LuAu$_3$Al$_7$ [R-3c, No. 167], r2SCAN structure
functional: r2SCAN+SOC
ballistic conductance per area (across the (0001) plane): 0.163 ×10¹⁵ S/m²
ballistic conductance per area (across the (10-10) plane): 0.291 ×10¹⁵ S/m²
ballistic conductance per area (across the (11-20) plane): 0.283 ×10¹⁵ S/m²
ballistic conductance per area (across the (10-11) plane): 0.275 ×10¹⁵ S/m²

NiAs-type IrSn, r2SCAN structure
functional: LAK
ballistic conductance per area (across the (0001) plane): 0.611 ×10¹⁵ S/m²
ballistic conductance per area (across the (10-10) plane): 0.727 ×10¹⁵ S/m²
ballistic conductance per area (across the (11-20) plane): 0.714 ×10¹⁵ S/m²
ballistic conductance per area (across the (10-11) plane): 0.685 ×10¹⁵ S/m²

YAlSi [Cmcm, No. 63], r2SCAN structure, axes a < c < b
functional: HSE06
ballistic conductance per area (across the (111) plane): 0.435 ×10¹⁵ S/m²

Pd5GaAs [P4/mmm], r2SCAN structure
functional: r2SCAN+SOC
ballistic conductance per area (across the (001) plane): 0.227 ×10¹⁵ S/m²
ballistic conductance per area (across the (100) plane): 0.187 ×10¹⁵ S/m²
ballistic conductance per area (across the (110) plane): 0.195 ×10¹⁵ S/m²
ballistic conductance per area (across the (101) plane): 0.197 ×10¹⁵ S/m²
ballistic conductance per area (across the (111) plane): 0.193 ×10¹⁵ S/m²

TiNi$_2$Cu [Pmmn, No. 59], with the a axis shorter than b
functional: HSE06
remark: not checked against measurements
ballistic conductance per area (across the (001) plane): 0.423 ×10¹⁵ S/m²
ballistic conductance per area (across the (100) plane): 0.747 ×10¹⁵ S/m²
ballistic conductance per area (across the (010) plane): 0.753 ×10¹⁵ S/m²
ballistic conductance per area (across the (110) plane): 0.704 ×10¹⁵ S/m²
ballistic conductance per area (across the (101) plane): 0.604 ×10¹⁵ S/m²
ballistic conductance per area (across the (011) plane): 0.559 ×10¹⁵ S/m²

Y$_2$CH$_2$ [P-3m1, No. 164], r2SCAN structure
functional: r²SCAN
ballistic conductance per area (across the (0001) plane): 0.0617 ×10¹⁵ S/m²
ballistic conductance per area (across the (10-10) plane): 0.0492 ×10¹⁵ S/m²
ballistic conductance per area (across the (11-20) plane): 0.0490 ×10¹⁵ S/m²
ballistic conductance per area (across the (10-11) plane): 0.0503 ×10¹⁵ S/m²

YMgZn [P-62m, No. 189], r2SCAN structure
functional: HSE06
ballistic conductance per area (across the (0001) plane): 0.620 ×10¹⁵ S/m²
ballistic conductance per area (across the (10-10) plane): 0.323 ×10¹⁵ S/m²
ballistic conductance per area (across the (11-20) plane): 0.324 ×10¹⁵ S/m²
ballistic conductance per area (across the (10-11) plane): 0.579 ×10¹⁵ S/m²

ZrGeSb [P4/nmm, No. 129], r2SCAN structure
functional: r2SCAN+SOC
ballistic conductance per area (across the (001) plane): 0.210 ×10¹⁵ S/m²
ballistic conductance per area (across the (100) plane): 0.504 ×10¹⁵ S/m²
ballistic conductance per area (across the (110) plane): 0.431 ×10¹⁵ S/m²
ballistic conductance per area (across the (101) plane): 0.466 ×10¹⁵ S/m²
ballistic conductance per area (across the (111) plane): 0.422 ×10¹⁵ S/m²

YNiSi3 [Cmmm], r2SCAN structure, axes a < c < b
functional: r2SCAN+SOC
ballistic conductance per area (across the (001) plane): 0.433 ×10¹⁵ S/m²
ballistic conductance per area (across the (100) plane): 0.462 ×10¹⁵ S/m²
ballistic conductance per area (across the (010) plane): 0.214 ×10¹⁵ S/m²
ballistic conductance per area (across the (110) plane): 0.456 ×10¹⁵ S/m²
ballistic conductance per area (across the (101) plane): 0.421 ×10¹⁵ S/m²
ballistic conductance per area (across the (011) plane): 0.428 ×10¹⁵ S/m²

alpha-tungsten monoboride [I4$_1$/amd, No. 141], r2SCAN structure
functional: LAK
ballistic conductance per area (across the (001) plane): 0.561 ×10¹⁵ S/m²
ballistic conductance per area (across the (100) plane): 0.789 ×10¹⁵ S/m²
ballistic conductance per area (across the (110) plane): 0.761 ×10¹⁵ S/m²
ballistic conductance per area (across the (101) plane): 0.784 ×10¹⁵ S/m²
ballistic conductance per area (across the (111) plane): 0.759 ×10¹⁵ S/m²

SrAu$_3$Al$_2$ [Pnma, No. 62], r2SCAN structure, axes b < c < a
functional: r²SCAN
ballistic conductance per area (across the (111) plane): 0.352 ×10¹⁵ S/m²

HfCoP [Pnma], r2SCAN structure, axes b < a < c
functional: PBEsol
ballistic conductance per area (across the (001) plane): 0.0506 ×10¹⁵ S/m²
ballistic conductance per area (across the (100) plane): 0.0426 ×10¹⁵ S/m²
ballistic conductance per area (across the (010) plane): 0.0645 ×10¹⁵ S/m²
ballistic conductance per area (across the (110) plane): 0.0604 ×10¹⁵ S/m²
ballistic conductance per area (across the (101) plane): 0.0496 ×10¹⁵ S/m²
ballistic conductance per area (across the (011) plane): 0.0625 ×10¹⁵ S/m²

Mo2BC [Cmcm], r2SCAN structure, axes c < a < b
functional: PBEsol
remark: the lattice has imaginary phonons at 295 K in one or more functionals
ballistic conductance per area (across the (111) plane): 0.758 ×10¹⁵ S/m²

fcc iridium [Fm-3m, No. 225]
functional: LAK
remark: not checked against measurements
ballistic conductance per area (across the (001) plane): 1.99 ×10¹⁵ S/m²
ballistic conductance per area (across the (110) plane): 1.98 ×10¹⁵ S/m²
ballistic conductance per area (across the (111) plane): 1.86 ×10¹⁵ S/m²
ballistic conductance per area (mean over all planes): 1.98 ×10¹⁵ S/m²

LuSn$_2$ [Cmcm, No. 63], r2SCAN structure, axes c < a < b
functional: r2SCAN+SOC
ballistic conductance per area (across the (111) plane): 0.513 ×10¹⁵ S/m²

ZrCuSiAs [P4/nmm, No. 129], r2SCAN structure
functional: HSE06
ballistic conductance per area (across the (001) plane): 0.128 ×10¹⁵ S/m²
ballistic conductance per area (across the (100) plane): 0.283 ×10¹⁵ S/m²
ballistic conductance per area (across the (110) plane): 0.249 ×10¹⁵ S/m²
ballistic conductance per area (across the (101) plane): 0.270 ×10¹⁵ S/m²
ballistic conductance per area (across the (111) plane): 0.244 ×10¹⁵ S/m²

YReB4 [Pbam], r2SCAN structure, axes c < a < b
functional: r²SCAN
ballistic conductance per area (across the (111) plane): 0.298 ×10¹⁵ S/m²

primitive tetragonal LuRh$_4$B$_4$, r2SCAN structure
functional: r2SCAN+SOC
ballistic conductance per area (across the (001) plane): 0.443 ×10¹⁵ S/m²
ballistic conductance per area (across the (100) plane): 0.520 ×10¹⁵ S/m²
ballistic conductance per area (across the (110) plane): 0.498 ×10¹⁵ S/m²
ballistic conductance per area (across the (101) plane): 0.538 ×10¹⁵ S/m²
ballistic conductance per area (across the (111) plane): 0.526 ×10¹⁵ S/m²

anti-rutile dititanium nitride, r2SCAN structure
functional: LAK
ballistic conductance per area (across the (001) plane): 0.822 ×10¹⁵ S/m²
ballistic conductance per area (across the (100) plane): 0.426 ×10¹⁵ S/m²
ballistic conductance per area (across the (110) plane): 0.422 ×10¹⁵ S/m²
ballistic conductance per area (across the (101) plane): 0.744 ×10¹⁵ S/m²
ballistic conductance per area (across the (111) plane): 0.695 ×10¹⁵ S/m²

BaZnGe [P6$_3$/mmc, No. 194], r2SCAN structure
functional: r2SCAN+SOC
ballistic conductance per area (across the (0001) plane): 0.0643 ×10¹⁵ S/m²
ballistic conductance per area (across the (10-10) plane): 0.120 ×10¹⁵ S/m²
ballistic conductance per area (across the (11-20) plane): 0.120 ×10¹⁵ S/m²
ballistic conductance per area (across the (10-11) plane): 0.115 ×10¹⁵ S/m²

PdSn3 [Cmce], r2SCAN structure, axes b < c < a
functional: HSE06
ballistic conductance per area (across the (111) plane): 0.397 ×10¹⁵ S/m²

ZrPt [Cmcm, No. 63], r2SCAN structure, axes a < c < b
functional: r2SCAN+SOC
remark: the lattice has imaginary phonons at 295 K in one or more functionals
ballistic conductance per area (across the (111) plane): 0.440 ×10¹⁵ S/m²

YRhSi [Pnma], r2SCAN structure, axes b < a < c
functional: PBEsol
ballistic conductance per area (across the (111) plane): 0.387 ×10¹⁵ S/m²

CaNiIn$_2$ [Cmcm, No. 63], r2SCAN structure, axes a < c < b
functional: LAK
ballistic conductance per area (across the (001) plane): 0.604 ×10¹⁵ S/m²
ballistic conductance per area (across the (100) plane): 0.525 ×10¹⁵ S/m²
ballistic conductance per area (across the (010) plane): 0.376 ×10¹⁵ S/m²
ballistic conductance per area (across the (110) plane): 0.514 ×10¹⁵ S/m²
ballistic conductance per area (across the (101) plane): 0.544 ×10¹⁵ S/m²
ballistic conductance per area (across the (011) plane): 0.561 ×10¹⁵ S/m²

zirconium silicon telluride (ZrSiTe) [P4/nmm, No. 129], r2SCAN structure
functional: PBEsol
remark: without dispersion, so weakly bound layers or chains may lie too far apart
ballistic conductance per area (across the (001) plane): 0.0830 ×10¹⁵ S/m²
ballistic conductance per area (across the (100) plane): 0.323 ×10¹⁵ S/m²
ballistic conductance per area (across the (110) plane): 0.305 ×10¹⁵ S/m²
ballistic conductance per area (across the (101) plane): 0.307 ×10¹⁵ S/m²
ballistic conductance per area (across the (111) plane): 0.296 ×10¹⁵ S/m²

fcc elemental barium, r2SCAN structure
functional: HSE06
remark: this method found a gap on its coarse mesh, which may be false; the lattice has imaginary phonons at 295 K in one or more functionals
ballistic conductance per area (across the (001) plane): 0.0843 ×10¹⁵ S/m²
ballistic conductance per area (across the (110) plane): 0.0828 ×10¹⁵ S/m²
ballistic conductance per area (across the (111) plane): 0.0770 ×10¹⁵ S/m²

Y$_3$Os$_8$B$_6$ [Fmmm, No. 69], r2SCAN structure, axes a < b < c
functional: r²SCAN
ballistic conductance per area (across the (111) plane): 0.484 ×10¹⁵ S/m²

rock-salt LaTe [Fm-3m], r2SCAN structure
functional: LAK
remark: without dispersion, so weakly bound layers or chains may lie too far apart
ballistic conductance per area (across the (001) plane): 0.503 ×10¹⁵ S/m²
ballistic conductance per area (across the (110) plane): 0.542 ×10¹⁵ S/m²
ballistic conductance per area (across the (111) plane): 0.557 ×10¹⁵ S/m²

yttrium tritelluride (YTe$_3$) [Cmcm, No. 63], r2SCAN structure, axes a < c < b
functional: r2SCAN+SOC
remark: without dispersion, so weakly bound layers or chains may lie too far apart
ballistic conductance per area (across the (111) plane): 0.398 ×10¹⁵ S/m²

CaPtAl [Pnma], r2SCAN structure, axes b < a < c
functional: PBEsol
ballistic conductance per area (across the (111) plane): 0.550 ×10¹⁵ S/m²

Hf$_3$Au$_2$Al [Fd-3m, No. 227], r2SCAN structure
functional: r2SCAN+SOC
ballistic conductance per area (across the (001) plane): 0.213 ×10¹⁵ S/m²
ballistic conductance per area (across the (110) plane): 0.214 ×10¹⁵ S/m²
ballistic conductance per area (across the (111) plane): 0.212 ×10¹⁵ S/m²

TaCoB$_2$ [Pnma, No. 62], r2SCAN structure, axes b < a < c
functional: LAK
ballistic conductance per area (across the (111) plane): 0.248 ×10¹⁵ S/m²